compound, symmetry, case, theory, result
Ca2V2O7, P-1, -1.5% uniaxial strain along [010], DFT-PBEsol, V/N 13 Å³ per atom
CaSn2, P21/m, -, DFT-r2SCAN, average DOS within approximately ±0.4 eV of the Fermi level 0.509 states/eV per atom
SrY2F8, C2/m, -, DFT-r2SCAN, mean clamped-ion dielectric constant 2.411; long-wavelength index of refraction (isotropic average) 1.553
VNi2Ag, P4/mmm, -, vdW-DF2, average DOS within approximately ±0.2 eV of the Fermi level 1.099 states/eV per atom
SrCa2NSb, P4/mmm, -, GAM, lowest q = 0 optical phonon frequency ν_opt (minus sign if imaginary) 81.67 1/cm
Ta2Nb, I4/mmm, -, DFT-r2SCAN, cell parameter a 3.303 Å; lattice parameter c 9.912 Å; density 13.97 g cm⁻³; mean nearest-neighbor separation 2.852 Å
TaZr2S5Se, P3m1, -, r2SCAN+D3(BJ), lowest q = 0 optical phonon frequency ν_opt (minus sign if imaginary) 19.29 1/cm
AgAlSiSe4, I-4, +1% uniaxial strain along [001], PET-OMAD-S (machine-learned potential), energy difference ΔE with respect to the unstrained lattice 0.257 meV atom⁻¹; stress along the uniaxial loading direction (positive for tension) 0.352 GPa